Simulation summary

DFT-PBE predicts that a neutral Sn antisite on the Ge site (next to 3 S and 3 Se) in SnGe₂SSe₂ (space group No. 156) (24-atom simulation cell, with respect to the elemental phases) (remark: doubtful: it includes the strain energy of another functional's geometry) has a formation energy of -0.12 eV.
DFT-PBEsol gives a neutral vacant Sn site in Zr₆AlSn (space group No. 200) (32-atom simulation cell, with respect to the elemental phases) a formation energy of 4.13 eV.